Computed values

- Rb2S4W (space group Pnma): DFT (r2SCAN) density 3.69 g/cm³, energy above competing phases -136 meV/atom, cohesive energy 4.22 eV/atom